DFT results

According to PET-MAD-S 1.6 (machine-learned potential), TaGe in I41md has a B_0 of 169 GPa.